Calculated properties

Crystal & Space group & Functional & Heat of formation [eV/atom] & experiment \\
\hline
monoclinic Tl₂Mn(H₂P₂O₇)₂(O₂) & C2/m & r2SCAN+U & -1.8 & - \\
monoclinic LiGdW₂O₈ & P2/c & HSE06 hybrid DFT & -2.5 & - \\
orthorhombic Na₅Mn₅P₄N & Pmmn & r2SCAN meta-GGA & -0.6 & - \\
hexagonal Ti₂CdC & P6₃/mmc & r2SCAN meta-GGA & -0.6 & - \\
Fe3AlO4(OH)4 & Pm & r2SCAN+U & -1.7 & - \\
alpha-Ta5Si3 & I4/mcm & r2SCAN meta-GGA & -0.7 & formation enthalpy -334.9 kJ/mol \\
rhombohedral RaBaSe₂ & R-3m & r2SCANh & -2.4 & - \\
tetragonal Y₂AlGe₂ & P4/mbm & DFT (PBE) & -0.7 & - \\
LiFe2Be3 & P63/mmc & DFT (PBE) & 0.0 & - \\
K5Au4O8F & P4/m & r2SCAN meta-GGA & -1.1 & - \\
anatase-type TaON & - & r2SCAN meta-GGA & -2.1 & - \\
tetragonal Pb₄SbF₁₁ & I4 & r2SCAN meta-GGA & -2.5 & - \\
PtIn2 & Fm-3m & DFT (PBE) & -0.5 & - \\
flinkite (Mn₃(AsO₄)(OH)₄) & - & r2SCAN+U & -1.6 & - \\
hexagonal La₃AgGeS₇ & P6₃ & HSE06 hybrid DFT & -1.7 & - \\
tetragonal Fe₄BN₄ & I-4 & r2SCAN meta-GGA & -0.1 & - \\
cubic Mn₄Ni₃CuAs₄ & P-43m & r2SCAN meta-GGA & -0.4 & - \\
tetragonal CsTaCl₆ & P4₂/mcm & r2SCAN meta-GGA & -1.8 & CsTaCl6 (phase not stated): formation enthalpy -1410 kJ/mol, or -1.8267 eV/atom (single crystal, 298 K) \\
rhombohedral Fe₃VO₆ & R32 & r2SCAN+U & -1.9 & - \\
monoclinic Gd₄CN₂Se & P2₁/m & r2SCAN meta-GGA & -1.5 & - \\
monoclinic RbAuZrTe₃ & P2₁/m & r2SCAN+rVV10 & -0.9 & - \\
MgP4 & P21/c & LAK & -0.4 & - \\
monoclinic GaVF₄ & C2/m & r2SCAN meta-GGA & -2.7 & - \\
trigonal RbCdIn₂P₃ & P3m1 & r2SCAN meta-GGA & -0.4 & - \\